Calculated properties

When Si: the Si(001) surface with 2 Br and 1 H added, and 2 Si removed, structure c214f3 is calculated with r2SCAN, the energy change from the start is -3.30 eV.